| Formula | Symmetry | System | Theory | Remark | Result |
|---|---|---|---|---|---|
| orthorhombic AgGaSeS | #24 | p-type transport | HSE06 + spin-orbit coupling | - | (PF/τ)_max (300 K, abs(S) ≥ 100 μV/K) 15 ×10¹⁰ W/(m K² s) |
| triclinic H5As3O10 | #2 | p-type transport | r2SCAN + spin-orbit coupling | The holes are so heavy that they may hop rather than move in bands, which the calculation assumes | maximum power factor per unit relaxation time (PF/τ) at room temperature 7.9 ×10¹⁰ W/(m K² s); maximum power factor per unit relaxation time (PF/τ) at 600 K 12 ×10¹⁰ W/(m K² s); maximum power factor per unit relaxation time (PF/τ) at 900 K 13 ×10¹⁰ W/(m K² s) |
| orthorhombic Ba5P2O2 | #46 | conduction electrons | r2SCAN + spin-orbit coupling | - | maximum power factor per unit relaxation time (PF/τ) at room temperature 4.4 ×10¹⁰ W/(m K² s); maximum power factor per unit relaxation time (PF/τ) at 600 K 12 ×10¹⁰ W/(m K² s); maximum power factor per unit relaxation time (PF/τ) at 900 K 20 ×10¹⁰ W/(m K² s) |
| triclinic CaSi2B2O8 | #2 | p-type transport | HSE06 + spin-orbit coupling | - | maximum power factor per unit relaxation time (PF/τ) at room temperature 8.8 ×10¹⁰ W/(m K² s); maximum power factor per unit relaxation time (PF/τ) at 600 K 15 ×10¹⁰ W/(m K² s); maximum power factor per unit relaxation time (PF/τ) at 900 K 18 ×10¹⁰ W/(m K² s) |
| monoclinic CaLa2B10O19 | #5 | conduction electrons | HSE06 + spin-orbit coupling | The electrons are so heavy that they may hop rather than move in bands, which the calculation assumes | maximum power factor per unit relaxation time (PF/τ) at room temperature 3.3 ×10¹⁰ W/(m K² s); maximum power factor per unit relaxation time (PF/τ) at 600 K 2.7 ×10¹⁰ W/(m K² s); maximum power factor per unit relaxation time (PF/τ) at 900 K 2.3 ×10¹⁰ W/(m K² s) |
| Bi2O2(SO3) | P1 | electrons | HSE06 + spin-orbit coupling | - | maximum power factor per unit relaxation time (PF/τ) at room temperature 3.9 ×10¹⁰ W/(m K² s); maximum power factor per unit relaxation time (PF/τ) at 600 K 11 ×10¹⁰ W/(m K² s); maximum power factor per unit relaxation time (PF/τ) at 900 K 20 ×10¹⁰ W/(m K² s) |
| orthorhombic Rb2PtAs2 | #63 | p-type transport | r2SCAN + spin-orbit coupling | The undoped crystal's own electrons and holes change the coefficient by 10 μV/K or more up to 10¹⁹ per cm³ at 600 K and up to 10²⁰ at 900 K, and the second set's often at heavier doping and lower temperature too. Those values, of which some even have their sign reversed, hang on the gap, and on giving electrons and holes the same relaxation time. r2SCAN usually makes a gap too narrow. HSE06 gives these bands a gap of 1.15 eV | maximum power factor per unit relaxation time (PF/τ) at room temperature 27 ×10¹⁰ W/(m K² s); maximum power factor per unit relaxation time (PF/τ) at 600 K 36 ×10¹⁰ W/(m K² s); maximum power factor per unit relaxation time (PF/τ) at 900 K 40 ×10¹⁰ W/(m K² s) |
| monoclinic Na(CH4ON2)Cl·H2O | #5 | p-type transport | HSE06 + spin-orbit coupling | The holes are so heavy that they may hop rather than move in bands, which the calculation assumes | maximum power factor per unit relaxation time (PF/τ) at room temperature 12 ×10¹⁰ W/(m K² s); maximum power factor per unit relaxation time (PF/τ) at 600 K 18 ×10¹⁰ W/(m K² s); maximum power factor per unit relaxation time (PF/τ) at 900 K 18 ×10¹⁰ W/(m K² s) |